At the HSE06 level, orthorhombic Sb3GaN2As2 (Amm2) shows a ΔEf of 0.46 eV atom⁻¹.
According to r²SCAN+rVV10, tetragonal AgBO2 (I-42d) has a computed Eg (direct) of 2.033 eV.
According to PBEsol, W3Mo3Pt2 (P-4m2) has an average volume per atom of 15.2 Å^3/atom.
According to PBEsol, trigonal Fr2HfF6 (P-3m1) (remark: doubtful: two programs disagree under PBEsol) has a harmonic mean of the directional hole effective masses of 4.134 m₀.
At the LDA level, tetragonal Cs3Ag2Br (P4/mmm) shows a C44 of 11.69 GPa, a Poisson's ratio νH in the Hill approximation of 0.269, an isotropic aggregate VP of 2.270 km s⁻¹, a polycrystalline transverse sound velocity of 1.276 km s⁻¹ and a Debye characteristic temperature from elastic data of 127.5 K.
According to r²SCAN+D4, KBa2TlI6 (R3) has a ΔEf of -1.90 eV atom⁻¹.
According to PBEsol, orthorhombic WInO4 (Cmmm) (+2% biaxial strain parallel to (001)) has a softest optical mode frequency at q = 0 (negative if unstable) of 102.0 cm-1.
At the HISS level, Hf2ZrCN (R3m) shows a density of states N(E) averaged over approximately EF ± 0.2 eV of 0.427 states/eV per atom.
At the SevenNet-l3i5 (machine-learned potential) level, hexagonal NiIn (P6_3/mmc) shows an average volume per atom of 17.8 Å^3/atom.
At the r²SCAN+D3(BJ)-ATM level, cubic RbTaF6 (Fm-3m) shows a computed Eg (direct) of 7.288 eV.
According to r2SCAN, Sn3GeSe4 (Cm) (at 0.5 GPa) (remark: without LO-TO splitting) has a highest Γ-point phonon frequency of 233 cm-1.
According to HISS+SOC, rhombohedral CdHg4Zn3Te8 (R3m) has a computed Eg (direct) of 0.599 eV.
At the MACE-MPA-0+D3(BJ) (machine-learned potential) level, Mg2Ga2S3Te2 (P-3m1) shows a softest optical mode frequency at q = 0 (negative if unstable) of 28.43 cm-1.
According to r2SCAN, cubic RuRhGa2 (Fm-3m) (remark: doubtful) has a mean Fermi velocity ⟨vF⟩ of 8.596 10⁵ m/s.
At the PET-MAD-S 1.6 (machine-learned potential) level, CV2 (P-3m1) (+2.4% uniaxial strain along [11-20]) shows an energy difference ΔE with respect to the unstrained lattice of 6.877 meV atom⁻¹ and a σ (uniaxial, tension positive) of 8.159 GPa.
According to Stillinger-Weber (force field), rhombohedral Cd3HgS3Te (R3m) has a C44 of 27.93 GPa, a Poisson's ratio νH in the Hill approximation of 0.275, an isotropic aggregate VP of 4.070 km s⁻¹, a polycrystalline transverse sound velocity of 2.268 km s⁻¹ and a Debye characteristic temperature from elastic data of 250.7 K.